Computed values

Crystal	Case	Method	Remark	Intensity-weighted ⟨ν̃_harm⟩ [1/cm]
clean Si(001)-2×1	band of the antisymmetric deformation of CH3 bonded to Si (2 modes per cell) at the reacting site after the step SiH3CH3(g) → SiH2CH3* + H* (at neighbouring atoms of two dimers in one row (bare Ge and bare Ge)), 2.4 nm² cell	DFT-PBEsol	the product may have lower forms	1371